r2SCAN+rVV10 gives a Pbcn Hf₀.₅Zr₀.₅O₂ (100) slab in vacuum (6 cation layers) (indexed with a = 4.9 Å, b = 5.7 Å, c = 5.2 Å, Hf and Zr on alternating planes, each surface with 1 × (2 F in place of one O) per 30 Å²) (remark: not checked against measurements) a mean bond length of F bound to 1 cation (at the surface) of 1.94 Å, a mean Bader charge of F bound to 1 cation (at the surface) of -0.73 e, a mean bond length of F bound to 2 cations (at the surface) of 2.10 Å, a mean Bader charge of F bound to 2 cations (at the surface) of -0.75 e, a mean bond length of O bound to 2 cations (at the surface) of 1.96 Å and a mean Bader charge of O bound to 2 cations (at the surface) of -1.19 e.